DFT results

We ran DFT-r2SCAN on CoNi₃Si₈ in Pm-3m, no. 221 (-0.75% [110] uniaxial strain) and found that its electron-phonon coupling constant λ is 0.161 and its electrons' mean free path at 300 K is 30.35 nm. We ran DFT-PBEsol on Cu₃Si in Pm-3m, no. 221 (same cell size and shape as Ni₃Si) and found that its electron-phonon coupling constant λ is 0.194 and its electrons' mean free path at 300 K is 22.85 nm. We ran DFT-r2SCAN on Sc2TiN in Immm (on the lattice of Sc2ZrN) and found that its electron-phonon coupling constant λ is 0.348 and its electrons' mean free path at 300 K is 3.410 nm. When Ca2AgIn in Fm-3m is calculated with DFT-r2SCAN, the electron-phonon coupling constant λ is 0.468 and the electrons' mean free path at 300 K is 6.364 nm. When Ru2RhNi in P2/m is calculated with DFT-r2SCAN, the electron-phonon coupling constant λ is 0.625 and the electrons' mean free path at 300 K is 3.760 nm. When LaLi₄In in Cmmm, no. 65 is calculated with DFT-r2SCAN, the electron-phonon coupling constant λ is 0.482 and the electrons' mean free path at 300 K is 4.144 nm. We ran DFT-r2SCAN on RuCuAl₆ in Fm-3m, no. 225 and found that its electron-phonon coupling constant λ is 0.357 and its electrons' mean free path at 300 K is 8.356 nm. We ran DFT-r2SCAN on ZrTiNb₂N₂ in Pm, no. 6 and found that its electron-phonon coupling constant λ is 0.300 and its electrons' mean free path at 300 K is 6.306 nm. When TiTaN₂ in Pmmn, no. 59 is calculated with DFT-r2SCAN, the electron-phonon coupling constant λ is 0.473 and the electrons' mean free path at 300 K is 5.065 nm. When Ta₃Mo in P2/m, no. 10 is calculated with DFT-PBEsol, the electron-phonon coupling constant λ is 0.675 and the electrons' mean free path at 300 K is 5.026 nm. When Ti₂Ru₃Al in Cmmm, no. 65 is calculated with DFT-PBEsol, the electron-phonon coupling constant λ is 0.286 and the electrons' mean free path at 300 K is 11.81 nm. We ran DFT-r2SCAN on Ta₂Nb₂CN₃ in Pmm2, no. 25 and found that its electron-phonon coupling constant λ is 0.379 and its electrons' mean free path at 300 K is 4.671 nm.